Calculated properties

| crystal | space group | case | theory | result | measured |
|---|---|---|---|---|---|
| Br$_3$V | No. 12 | non-spin-polarized | rVV10 | DOS within ~0.4 eV of E$_F$ 0.874 states/eV per atom; ΔE with respect to the FM-initialized state 486.2 meV per V atom | - |
| La5As4P | I4/mmm | - | PET-OMat-S (machine-learned potential) | average volume per atom 29.3 Å^3/atom | - |
| P | No. 139 | - | LDA (VWN) | DOS within ~0.2 eV of E$_F$ 0.603 states/eV per atom | - |
| Al$_2$BaHf$_2$O$_8$ | No. 147 | - | DFT (PBEsol) | total (electronic + ionic) dielectric constant 7.1 | - |
| MnP-type ZrTe | Pnma | +3% shear strain between [010] and [001] | SCAN | DOS within ~0.2 eV of E$_F$ 0.397 states/eV per atom | - |
| CsInSe$_2$ | No. 15 | - | r2SCAN meta-GGA | average volume per atom 38.5 Å^3/atom | - |
| As$_5$Sb$_3$Sc$_{10}$Te$_2$ | No. 38 | - | r2SCAN meta-GGA | E$_f$ -1.38 eV atom⁻¹ | - |
| Ge$_2$MnPdY | No. 119 | - | PET-OMat-S (machine-learned potential) | E$_f$ -0.64 eV atom⁻¹ | - |
| hexagonal La2O3 | P-3m1 | - | r2SCANh | computed energy gap 5.09 eV | band gap = 5.5 eV |
| In$_2$Pd$_3$ | No. 164 | - | r2SCAN meta-GGA | average volume per atom 19.0 Å^3/atom | - |
| Pb$_6$S$_5$Se$_4$TeZn$_4$ | No. 6 | - | DFT (PBEsol) | electron effective mass 0.21 m_e | - |
| AsB$_7$N$_3$P$_3$ | No. 44 | - | GFN1-xTB (tight binding) | average volume per atom 9.4 Å^3/atom | - |